Q: What does r2SCAN+U give for Mn2Cr(PO4)2 in P21/c?
A: The largest atomic moment is 4.18 μB, the magnetisation is 0.00 T and the lead of parallel spins over the best other order is -13 meV per magnetic atom.

Q: What does r2SCAN+rVV10 give for Ta$_{4}$NiTe$_{4}$ in P4/m, #83 (remark: the magnetic order is undecided)?
A: The largest atomic moment is 0.26 μB, the magnetisation is 0.02 T and the size of the spin polarisation at Fermi level is 1 %.